[r2SCAN] Pd at the coincidence interface of Ir(111) with O-terminated α-quartz SiO2(0001), one solute atom per 0.83 nm², matched at 13:4 surface cells, rotated by 13.9°, SiO2 strained by -0.4% and -0.4% (remark: not checked against measurements; an idealized interface, with no sites tried inside the SiO2; the partner has distorted; the fracture surfaces are metastable; the bare oxygen-rich face may have a lower form): solute segregation energy to the free Ir fracture surface relative to a substitutional site in bulk Ir (negative if bound) = -0.54 eV
[ωB97X-D3(BJ)] the transition state of the gas-phase protolysis Sn(CH3)(OH)3 + H2O → Sn(OH)4 + CH4, singlet path: r(H–C) for the bond being formed = 1.37 Å, MBO of the forming H–C bond = 0.49
[r2SCAN] a-InGaZnO (In:Ga:Zn = 4:1:1), In atom (bonded to 4 O; 2.56 Å from the defect) at interstitial H (charge +1; as a hydroxyl; nearest metals Zn at 2.4 Å, Ga at 2.5 Å, In at 2.6 Å, In at 2.8 Å and In at 2.9 Å) (remark: not checked against measurements; a learned potential made the glass; without the cell's charged background, about 0.2 eV higher per unit of positive charge; with the core hole its sign may differ): ΔEB(In 1s, initial state) with respect to the pristine-film In average = 0.55 eV, initial-state chemical shift of the In 1s XPS binding energy from the same atom's defect-free value = 0.35 eV
[r2SCAN] gallium(III) nitride (GaN), nearest-neighbor Al_Ga–V_Ga pair, charge -1, C1 symmetry, local vibrational mode: the 4th highest of 5, in a phonon gap (remark: its lab check passed, but had no case like this): harmonic frequency ω = 395 cm^-1
[r²SCAN ΔSCF] alpha-Al2O3 in R-3c, Ca on Al's site next to Zr on Al's site, charge 0, atom: O with 2 Al at 1.84 to 1.86 Å, 1 Zr at 2.08 Å and 1 Ca at 2.36 Å, 2.1 Å from the defect (remark: such values missed their lab check): O 1s core-level shift relative to the perfect crystal = -0.46 eV, O 1s initial-state CLS vs. defect-free bulk = -0.15 eV, core-hole screening component of the oxygen 1s XPS chemical shift vs. the defect-free crystal = -0.31 eV
[HISS] rutile titania, Tc_Ti center, net magnetization 3 μB (q = -2), 4 μB (q = -3) (remark: a lower electronic state was found; depends on the cell's size; the host also self-traps holes; such values missed their lab check): PL band width W(0 K) for hole capture by the -3 state = 0.66 eV
[r2SCAN] beta-silicon nitride, nearest-neighbor C_Si–V_N pair, N site, CN = 3 (Si), d_avg = 1.74 Å, M = 1 μB (q = -2), 0 μB (q = -3), metastable at q = -2 (remark: it has rearranged away from the named sites; the same atoms are lower as another defect; such energies were too low in their lab check): vertical luminescence energy for conduction-band electron capture, initial defect charge -2 = 0.83 eV, vertical photoionization energy for electron emission from charge state -3 = 3.02 eV, vertical transition energy for radiative hole capture, initial charge state -3 = 1.96 eV, vertical excitation energy from the VBM to the defect level, initial charge state -2 = 4.16 eV
[r2SCAN] RuSi in Pm-3m, Hf on Si's site (remark: not checked against measurements): heat of solution of hafnium (references: bulk Hf and bulk Si) = -0.27 eV
[r²SCAN+rVV10] ferroelectric t-BaTiO3(001) (space group P4mm) between O-terminated IrO2(110) electrodes in short circuit, 11 cation planes thick, ending in BaO, rutile IrO2 strained to fit the film, single domain, polarity named as it started, at the interface that the polarization points away from (remark: not checked against measurements; the film didn't stay uniform, so its phase and any polarization are only the starting ones; an interface reacted): surface density of contacts between the film's Ba and the electrode's Ir = 15.3 per nm², shortest contact distance between film Ba and electrode Ir atoms = 3.32 Å, average Ba(film)–Ir(electrode) contact distance = 3.71 Å
[PBE0-D3(BJ)/SMD//B3LYP-D4] reaction of OH⁻ with Si(CF3)(OH)2-OSiH3 in water that breaks the Si-O bond (cluster model of a low-k film or silane monolayer), microsolvated by 3 extra waters, 1 mol/L etchant, associative route (remark: this method missed its lab check): ΔG(separated reactants → reactant complex) at 25 °C = -34.7 kJ mol⁻¹, free energy of TS1 with respect to the isolated reactants at 25 °C (Si–O formation with 2 H transfers) = 17.7 kJ mol⁻¹, ΔG(separated reactants → intermediate adduct) at 25 °C = -37.1 kJ mol⁻¹, Gibbs energy of the Si–O cleavage transition state (TS2) at 25 °C measured from the reactants at infinite separation = 4.2 kJ mol⁻¹, ΔG of the product complex vs. separated reactants (25 °C) = -28.7 kJ mol⁻¹
[r2SCAN] monoclinic ZrO2 in P21/c, N on O's site, on the O site with 3 Zr neighbours at a mean 2.09 Å, net spin 1 μB at charge 0 and 0 μB at charge -1, in a metastable form at charge -1 (remark: one charge is never the lowest (negative U); the host also self-traps holes; such energies were too low in their lab check): vertical transition energy for radiative hole capture, initial charge state -1 = 0.33 eV, vertical excitation energy from the VBM to the defect level, initial charge state 0 = 2.39 eV
[B3LYP-D4/C-PCM] first TS of HF2⁻ cleaving the Si–Ge bond of Si(GeH3)2(OH)–GeH3, a SiGe cluster, with NH4⁺ present, in aqueous solution, 3 further explicit waters, etchant at 1 mol/L, its parts already together, associative path; at this point: Si-F forms: Si–Ge(leaving group) distance = 2.450 Å, imaginary frequency (absolute value) = 108 cm^-1, bond-forming Si–F distance = 2.188 Å, attack angle relative to the bond to the leaving group = 180 degrees
[r²SCAN+rVV10] α-cristobalite SiO2(101) with a single-silanol density of 4.9 nm⁻², reaction O-GaCl2* + H2O → O-GaCl(OH)* + HCl (co-reactant's ligand exchange; following O-H* + GaCl3 → O-GaCl2* + HCl; the grafted Ga is bonded to one O and one OH of the surface), simulation cell of area 1.63 nm²: TS bond length of the new H-Cl bond = 1.73 Å, TS bond length of the new Ga-O bond = 1.92 Å, TS bond length of the scissile O-H bond = 1.07 Å, TS bond length of the scissile Ga-Cl bond = 3.08 Å
[r2SCAN] a-InGaZnO (In:Ga:Zn = 10:1:1), O atom (bonded to 2 Ga and 1 Zn; 2.69 Å from the defect) at interstitial H (charge +1; as a hydroxyl; nearest metals Zn at 2.5 Å, In at 2.7 Å, In at 2.8 Å, In at 2.8 Å and In at 3.4 Å) (remark: such values missed their lab check; a learned potential made the glass): ¹⁷O quadrupolar coupling constant C_Q = 3.58 MHz, electric field gradient asymmetry parameter = 0.34
[HSE06 on r²SCAN geometries] a-In-Zn-O (cation ratio In:Zn = 5:1), Zn atom (bonded to 4 O at 1.97 to 2.09 Å), defect-free, melt-quenched sample 3 (remark: such values missed their lab check; a learned potential made the glass): ⁶⁷Zn quadrupole coupling C_Q (eQV_zz/h) = -22.9 MHz
[LAK on r²SCAN geometries] amorphous In-Ga-Zn oxide (In:Ga:Zn = 1:3:6), O atom (bonded to 4 Zn; to 5 Zn without the defect; 2.79 Å from the defect) at an O vacancy (charge +2; the missing O was bonded to 1 Ga and 3 Zn; nearest metals Zn at 2.0 Å, Zn at 2.1 Å, Zn at 2.1 Å, Ga at 2.5 Å and Zn at 3.2 Å) (remark: such values missed their lab check; a learned potential made the glass): ¹⁷O quadrupolar coupling constant C_Q = 3.23 MHz